Simulation summary

## cubic LiCaCoH6(110) slab (F-43m), 4.7 Å film
r²SCAN results
electron affinity: 2.14 eV

## monoclinic CsRb4F5(010) slab (C2/m), 8.0 Å film
r2SCAN+D3(BJ)-ATM results
electron affinity: 0.37 eV

## monoclinic Ga3Al2PAs4(010) slab (Cm), 6.0 Å film
LDA results
electron affinity: 5.12 eV

## tetragonal Cd2HgS2Te(100) slab (I-4m2), 4.3 Å film
GGA-PBEsol results
electron affinity: 4.12 eV

## rhombohedral NiRhF6(10-10) slab (R-3), 5.7 Å film
r²SCAN results
electron affinity: 7.72 eV

## orthorhombic Zr2S3Se (Pmn2_1), freestanding sheet, 4 layers
HSEsol results
remark: doubtful
electron affinity: 5.37 eV

## double perovskite Sr2YTaO6(010) slab, 11.7 Å film
HISS+SOC results
electron affinity: 1.57 eV

## SrMg2O3 (Immm), (100) surface, 10.0 Å film
GGA-PBEsol results
electron affinity: 2.09 eV

## K5HBr4 (I4/mmm), (001) surface, 16.0 Å film
GGA-PBEsol results
electron affinity: 1.35 eV

## YBiO4 (C2/c), (010) surface, 11.0 Å film
HSE06 results
electron affinity: 5.53 eV

## tetragonal BaSr2Sc2O6(101) slab (I4/mmm), 8.0 Å film
HSEsol results
electron affinity: 1.21 eV

## ScI3 (R-3), sheet, 4 layers
WC results
electron affinity: 4.10 eV